First-principles data

When Pb2ZnS2Se (Cmc21) (on the lattice of Cd2ZnS2Se) is calculated with DFT-HSE06, the calculated lowest direct bandgap is 1.471 eV.
We ran DFT-HSE06 on ordered Ga$_{0.25}$Al$_{0.75}$P (Pmm2, No. 25) (+1.5% biaxial strain in the (100) plane) and found that its calculated lowest direct bandgap is 2.220 eV.
When ordered Mg$_{0.25}$Hg$_{0.5}$Zn$_{0.25}$Te (Pmm2, No. 25) (-3% uniaxial strain along [001]) is calculated with DFT-HSE06, the calculated lowest direct bandgap is 1.177 eV, the directionally averaged hole effective mass (harmonic mean) is 0.199 m_0, the ΔE vs. the undeformed cell is 2.474 meV/atom and the σ (uniaxial, tension positive) is -0.788 GPa.
When C$_{28}$H$_{24}$N$_2$O$_4$S$_4$ (P-1, No. 2) (at 1.5 GPa) is calculated with HSE06+D3(BJ) (remark: doubtful: the cell isn't fully relaxed), the calculated lowest direct bandgap is 1.911 eV.
When Al$_2$Se$_5$ (C2/m, No. 12) (at 1.5 GPa) is calculated with HSE06+D3, the calculated lowest direct bandgap is 2.412 eV.
We ran r2SCAN0 on WHf$_3$N$_6$ (Cmc2$_1$, No. 36) and found that its calculated lowest direct bandgap is 3.973 eV.
When Na$_4$TeO$_5$ (I4, No. 79) is calculated with DFT-HSE06, the calculated lowest direct bandgap is 3.760 eV.
We ran DFT-HSE06 on Ag2InF5 (Cmcm) (+1% biaxial strain in the (010) plane, other dimensions held) and found that its calculated lowest direct bandgap is 3.131 eV.
We ran vdW-DF2 on TiSiC2 (P63mc) (+0.75% uniaxial strain along [11-20]) and found that its calculated lowest direct bandgap is 1.265 eV.
We ran DFT-HSE06 on Pb$_5$SiO$_8$ (P-1, No. 2) and found that its calculated lowest direct bandgap is 3.449 eV and its median photon energy hν for optical transitions is 6.518 eV.
We ran GW (G0W0 from r2SCAN) on C$_8$H$_4$N$_2$Se$_2$ (P2$_1$/c, No. 14) and found that its calculated lowest direct bandgap is 4.867 eV.
When AgYBaSe$_3$ (Cmcm, No. 63) (+1% biaxial strain in the (001) plane) is calculated with DFT-HSE06, the calculated lowest direct bandgap is 2.427 eV.
When C$_{10}$H$_{10}$Br$_4$ (P2$_1$/c, No. 14) (at 2 GPa) is calculated with HSE06+D3(BJ), the calculated lowest direct bandgap is 3.811 eV.
When AlYBaO$_4$ (Imma, No. 74) is calculated with DFT-HSE06, the calculated lowest direct bandgap is 4.357 eV.
When Zr$_2$Pb$_3$SrS$_4$Te$_4$ (Amm2, No. 38) is calculated with DFT-PBEsol, the calculated lowest direct bandgap is 0.360 eV.
We ran DFT-HSE06 on B7N4P3 (I-4m2) (+1% uniaxial strain along [100]) and found that its calculated lowest direct bandgap is 1.540 eV, its ΔE vs. the undeformed cell is 1.311 meV/atom and its σ (uniaxial, tension positive) is 5.491 GPa.